formula & space group & system & theory & remark & result \\
\hline
the gas-phase oxidative addition RuCl2(CO)2 + HCl → RuHCl3(CO)2 & - & - & transition-state theory with Eckart tunneling on ωB97M-V//ωB97X-D3(BJ) & this method missed its lab check on rates; may be far slower at low pressure & log10 of the ratio of reaction rate to collision rate at 100 °C in the high-pressure limit -13.7; log10 of the ratio of reaction rate to collision rate at 200 °C in the high-pressure limit -11.6; log10 of the ratio of reaction rate to collision rate at 300 °C in the high-pressure limit -10.2; log10 of the ratio of reaction rate to collision rate at 400 °C in the high-pressure limit -9.2 \\
first intermediate in the aqueous cleavage of the Si-H bond of SiH2(GeH3)-H (a cluster model of SiGe) by OH⁻ & - & 3 further explicit waters, etchant at 1 mol/L, associative path; at this point: adduct & ωB97M-V/SMD//B3LYP-D4 & - & Wiberg bond index (WBI) for the Si-H bond to the departing group 0.90; IAO charge on the central Si atom 0.76 e; partial charge on the leaving hydrogen from intrinsic atomic orbital analysis -0.19 e; Wiberg index of the Si–O bond just formed 0.46 \\
TaN & P-6m2, #187 & unsupported Ø 0.99 nm nanowire with [10-10] axial orientation, made, longitudinal transport at 300 K, one 36-atom Ta18N18 unit per period & RPBE on rescaled r²SCAN geometries & not checked against measurements; another spin state competes & ballistic conductance G_b 2.10 G₀; ballistic electrical conductance divided by cross-section area 0.209 ×10¹⁵ S/m²; per-area ballistic conductance ratio (G/A)/(G/A)_bulk 5.06; conductivity relative to bulk at the same constant relaxation time 2.17; majority-spin fraction of the ballistic conductance 37 % \\
amorphous InGaZnO4 & - & Zn atom (neighbours O at 1.93, 1.98 and 2.02 Å; H at 1.66 Å; nearest metal Ga at 2.89 Å; 1.66 Å from the defect) at interstitial H (charge -1; as H on metal; nearest metals Zn at 1.7 Å, Zn at 1.7 Å, Ga at 2.2 Å, In at 2.8 Å and In at 3.0 Å) & r²SCAN & not checked against measurements; a learned potential made the glass; usually not the lowest form at this charge; without the cell's charged background, about 0.2 eV higher per unit of positive charge; with the core hole its sign may differ & initial-state Zn 1s core-level shift (CLS) from the mean Zn binding energy in the defect-free film 0.47 eV; change in the atom's initial-state Zn 1s binding energy on introducing the defect -0.43 eV \\
Pca2₁ Hf0.5Zr0.5O2 with 6.25% Sc on cation sites, compensated by vacancies on 1.56% of O sites & - & (111) film, in-plane biaxial strain -1%, a single quasi-random Hf15Zr15Sc2O63 configuration & r²SCAN+rVV10 & - & average Bader charge of Sc 2.11 e; average Bader charge of Hf 2.72 e; average Bader charge of Zr 2.69 e; average Bader charge of O -1.36 e \\
the reaction Me-amd* + N2H4* → HMe-amd* + NH2NH* on Ru(0001) & - & HMe-amd: N,N'-dimethylacetamidine, Me-amd: N,N'-dimethylacetamidinate & r²SCAN+rVV10//rev-vdW-DF2 & not checked against measurements & reaction energy with each species adsorbed separately -0.41 eV \\
gas-phase reaction Si(NMe2)3(O2CH) → Si(NMe2)3 + O2CH & - & - & a collision-limit estimate on r²SCAN-D4//PBE0-D3(BJ) & not checked against measurements & upper-limit estimate of log10(k_∞ / s⁻¹) at T = 200 °C -32.1; upper-limit estimate of log10(k_∞ / s⁻¹) at T = 300 °C -23.0; upper-limit estimate of log10(k_∞ / s⁻¹) at T = 400 °C -16.6 \\
gas-phase dissociative electron attachment e⁻ + AlMe3(OH2) → AlMe3⁻ + H2O & - & - & CCSD(T)//ωB97X-D3(BJ) & not checked against measurements & thermochemical threshold at 0 K 0.69 eV \\
Si-doped monoclinic HfO2 (P21/c) with 9.38% of cation sites substituted & - & fully relaxed Hf29Si3O64 supercell, one special quasi-random structure & LDA & not checked against measurements & orientationally averaged ε_∞ 4.86 \\
Zr atom at an interstitial site inside a suspended 1T-ZrSe2 monolayer & - & - & dielectric-dependent range-separated hybrid r²SCAN & a shallow level, mostly set by the cell's size; depends on the cell's size; the same atoms are lower as another defect; such values missed their lab check & (+/0) donor level above the valence band 1.32 eV; (+/0) donor level below the conduction band 0.50 eV; vacuum-referenced (+1/0) charge transition level -5.18 eV \\
H-covered Si(100) at 3.4 H atoms/nm², starting from the clean p(2×2) buckled-dimer surface & - & reaction 1/2 H2(g) → H(surface), simulation cell with a 1.18 nm² cross-section parallel to the surface & r²SCAN+rVV10 & this method missed its lab check on metals & integral reaction energy at this coverage, averaged from zero coverage -1.06 eV; mean differential reaction energy over the coverage step from 1.7 per nm² to this coverage -1.08 eV \\
bare amorphous HfO2 surface & - & etch step *HfBr2 + HBr(g) → *HfBr2-Br + H (on 1 O) (HBr splitting its H-Br bond; once the site has reacted with 2 HBr), simulation cell with a 1.19 nm² cross-section parallel to the surface & r²SCAN+rVV10 & not checked against measurements; a barrierless path may exist; a higher saddle may lie on the way; one patch of a glass that a learned potential made; other bonds change too; the product isn't quite the equation's & reverse barrier 1.47 eV \\
a-InGaZnO (In:Ga:Zn = 2:3:1) & - & Ga atom (bonded to 4 O at 1.82 to 1.94 Å), quenched structure 2, no defects & r²SCAN & such values missed their lab check; a learned potential made the glass & ⁷¹Ga C_Q -26.3 MHz; EFG asymmetry parameter η 0.59 \\
h-BN & P63/mmc & S on N's site & r²SCAN+rVV10 with HSE06 band edges & this method missed its lab check on levels & ZPL energy for hole capture by the 0 charge state 3.89 eV; structural relaxation energy after a defect of charge 0 captures a hole 0.61 eV; mean phonon energy ħω for hole capture at q = 0 97 meV; lower bound on the HR factor for hole capture at charge 0 6.3; classical hole capture barrier (q = 0) 4.45 eV; full width at half maximum of the emission band at room temperature for hole capture at charge 0 0.58 eV \\
the reaction SiCH3* + H* → CH4* + Si* on Si-terminated C54-TiSi2(111) & - & - & optB88-vdW//rev-vdW-DF2 & the same calculation in rev-vdW-DF2 missed its lab check & E_a relative to separately adsorbed reactants 2.27 eV \\
Sn/1H-NbS2 monolayer with one upper-face S monovacancy (one Sn atom, no substrate) & - & relaxed adsorption geometry, approach from above & rev-vdW-DF2 & the same calculation in r2SCAN+rVV10 missed its lab check & atom height above the monolayer mid-plane 2.60 Å \\
polar orthorhombic (Pca21) HfO2 with Ce on 6.25% of the cation sites & - & Hf30Ce2O64 SQS (one configuration), (111) film, in-plane strain 0% biaxial, single domain, long axis labelled 1, polarization axis labelled 3 with its sense taken from the fluorite parent & LDA & not checked against measurements & piezoelectric charge constant d33,f of a clamped film, perpendicular to the film plane -1.82 pm/V \\
CH3C(C)CH* → CH3C(C)C* + H* on Ir(111) & - & - & rev-vdW-DF2 & not checked against measurements & reaction energy with each species adsorbed separately 0.35 eV \\
the gas-phase reaction MoF4 → MoF3 + F & - & - & r²SCAN-D4//PBE0-D3(BJ) & - & bond dissociation energy at 298 K (as an enthalpy) 455.9 kJ/mol \\
a-InGaZnO (In:Ga:Zn = 1:4:1) & - & In atom (bonded to 5 O; 3.08 Å from the defect) at an O vacancy holding one H (charge -1; as H on metal; the missing O was bonded to 3 Ga; nearest metals Ga at 1.5 Å, Ga at 1.6 Å, Ga at 2.1 Å, Ga at 2.7 Å and Ga at 3.4 Å) & r²SCAN & not checked against measurements; a learned potential made the glass; metals trap two of the electrons, and in HSE06 such forms are almost never as stable as charge +1; without the cell's charged background, about 0.2 eV higher per unit of positive charge; with the core hole its sign may differ & initial-state In 1s core-level shift (CLS) from the mean In binding energy in the defect-free film 0.03 eV; change in the atom's initial-state In 1s binding energy on introducing the defect -0.26 eV \\
BPSG (Si28B6P4O75 model, Si:B:P = 14:3:2) & - & reaction P-O + H2O → P-OH + H-O of one molecule with one P-O bond, one representative bond, r = 1.57 Å, attacked atom P (neighbors O ×4), leaving atom O (neighbors P ×1, Si ×1, bond angle 127°) & r²SCAN on r²SCAN+rVV10 geometries & barely checked against measurements; the glass is a bond-switching model; other bonds change too; probably about 0.2 eV too low, to judge by coupled cluster on molecules; the highest of 3 saddles; the H passes by way of another atom; includes the molecule's move from another atom, where it may react more easily; a higher saddle may lie on the way & transition-state energy above the molecule's lowest state beside the bond 1.66 eV \\
gas-phase reaction SnH2(NH3) → SnH2 + NH3 & - & - & a collision-limit estimate on r²SCAN-D4//PBE0-D3(BJ) & not checked against measurements & upper-limit estimate of log10(k_∞ / s⁻¹) at T = 200 °C 6.5; upper-limit estimate of log10(k_∞ / s⁻¹) at T = 300 °C 8.2; upper-limit estimate of log10(k_∞ / s⁻¹) at T = 400 °C 9.4 \\
first transition state in the aqueous cleavage of the P-O bond of PO(OH)2-OSi(OH)3 (a cluster model of phosphosilicate glass) by HF with H3O⁺ & - & 3 further explicit waters, etchant at 1 mol/L, its parts already together, associative path; at this point: P-F forms and H transfer & ωB97M-V/SMD//B3LYP-D4 & - & Wiberg bond index (WBI) for the P-O bond to the departing group 0.79; IAO charge on the central P atom 2.28 e; partial charge on the leaving oxygen from intrinsic atomic orbital analysis -0.95 e; Wiberg bond order of the P–F bond being formed 0.28 \\
amorphous InZnO_x (In/Zn = 5/1) & - & O atom (bonded to 4 In; 3.84 Å from the defect) at an O vacancy (charge 0; the missing O was bonded to 4 In; nearest metals In at 2.1 Å, In at 2.2 Å, In at 2.6 Å, In at 2.7 Å and Zn at 3.3 Å) & r²SCAN & not checked against measurements; a learned potential made the glass; the structure isn't a minimum in HSE06; with the core hole its sign may differ & initial-state O 1s core-level shift (CLS) from the mean O binding energy in the defect-free film -0.11 eV; change in the atom's initial-state O 1s binding energy on introducing the defect 0.00 eV \\